DFT results

SevenNet-0 (machine-learned potential) run on Sr2ZrO2Se2 (I4/mmm) finished: K0 = 66 GPa